Hf₂SiN₄ [Cc, No. 9] / GLLB-SC / harmonic average of the effective mass of holes over crystal directions: 2.238 m_0
ScInYN3 [C2/m] / DFT (PBE) (remark: doubtful) / harmonic average of the effective mass of holes over crystal directions: 0.417 m_0
zirconium orthogermanate (ZrGeO₄) [P2₁/m, No. 11] / DFT (PBE) (remark: doubtful) / harmonic average of the effective mass of holes over crystal directions: 2.752 m_0
InGaAlP3 [Cm], -0.8% biaxial strain in the (100) plane / rev-vdW-DF2 / harmonic average of the effective mass of holes over crystal directions: 0.254 m_0
In3P2As [Cm] / DFT (PBEsol) (remark: doubtful: the gap is so narrow that the bands may be inverted) / harmonic average of the effective mass of holes over crystal directions: 0.077 m_0
antifluorite Li2Te [Fm-3m], at 1 GPa / PW91 / harmonic average of the effective mass of holes over crystal directions: 0.459 m_0
cubic perovskite rubidium trifluorocadmate, under +0.75% shear between [001] and [110] / DFT (PBE) (remark: doubtful) / harmonic average of the effective mass of holes over crystal directions: 1.006 m_0
NaAgCl2 [P-3m1], -2.25% biaxial strain in the (0001) plane / DFT-LDA (remark: doubtful) / harmonic average of the effective mass of holes over crystal directions: 1.229 m_0
rocksalt lithium chloride, pressure: 6 GPa / revPBE+D3(BJ) / harmonic average of the effective mass of holes over crystal directions: 1.145 m_0
InAl₂BN₄ [Cm, No. 8] / optB88-vdW (remark: doubtful) / harmonic average of the effective mass of holes over crystal directions: 0.861 m_0
ilmenite cadmium metastannate [R3̄, No. 148], uniaxial [0001] strain of +2.4%, laterally clamped / DFT-LDA (remark: doubtful) / harmonic average of the effective mass of holes over crystal directions: 2.273 m_0
In2GaAlO6 [P-6m2], -0.75% biaxial strain in the (0001) plane / r2SCAN meta-GGA (remark: doubtful) / harmonic average of the effective mass of holes over crystal directions: 2.005 m_0